Computed values

Formula	Symmetry	Functional	ε_2^inter(0.5 eV)	ε_2^inter(0.75 eV)	ε_2^inter(1 eV)	ε_2^inter(1.25 eV)	ε_2^inter(1.5 eV)	ε_2^inter(2 eV)
orthorhombic SrNiSn2	Pnma	DFT (r2SCAN)	73	50	30	19	14	12
tetragonal SrCa2MgNi	P4/mmm	DFT (r2SCAN)	42	37	25	19	14	10